Simulation summary

Calculations on orthorhombic Hf4Ti2Si3Ge in No. 38 with LDA (remark: doubtful: it includes the strain energy of another functional's geometry) yield an excess enthalpy over a mechanical mixture of P4/mbm Hf2TiSi2 and P4/mbm Hf2TiGe2 of 0.677 meV/atom.